We ran rev-vdW-DF2 on the band of the Si-O stretch of OH bonded to Si (mixed with the motion of the slab's own bonds; 5 modes per cell) at the reacting site after the step O-SiMe3* + Si2Cl6 → O-Si(SiCl3)Cl2* + SiMe3Cl (earlier: SiMe3(NMe2) binds at O-H and loses NMe2 as HNMe2; SiCl3 = trichlorosilyl) on (101) surface of α-cristobalite SiO2 with 4.9 Q³ silanols/nm² (1.6 nm² cell) (remark: such values missed their lab check in r2SCAN+rVV10; the product may have lower forms) and found that its harmonic wavenumber (intensity-weighted mean) is 938 cm-1.